Computed values

When one impact of a neutral 50 eV Ar atom on reconstructed a-SiO2 surface with F (perpendicular incidence, impact site 0.1 Å from the centre of the largest hollow among the top atoms, path missing F (0.5 Å below the top) by 1.84 Å and O (1.2 Å below the top) by 1.56 Å, slab temperature 0 K, depth origin at the host's highest atom, increasing downward) is calculated with r2SCAN molecular dynamics (remark: one trajectory, not a mean; a learned potential made the glass), the instantaneous depth of the bombarding particle 539.3 fs into the trajectory is 5.99 Å. We ran r2SCAN molecular dynamics on one impact of a neutral 50 eV Ar atom on rearranged form of amorphous Si3N4 with F and NH (incident at 75° from the normal, on a line that passes 0.80 Å from H 0.7 Å above the top and 1.53 Å from N at the top, slab at 0 K, depths below the host's highest atom, negative above it) (remark: one trajectory, not a mean; a learned potential made the glass) and found that its instantaneous depth of the bombarding particle 27.3 fs into the trajectory is -1.48 Å, its instantaneous depth of the bombarding particle 31.9 fs into the trajectory is -1.49 Å, its instantaneous depth of the bombarding particle 41.2 fs into the trajectory is -1.53 Å, its instantaneous depth of the bombarding particle 54.8 fs into the trajectory is -1.66 Å, its instantaneous depth of the bombarding particle 67.2 fs into the trajectory is -2.20 Å and its instantaneous depth of the bombarding particle 78.4 fs into the trajectory is -2.78 Å.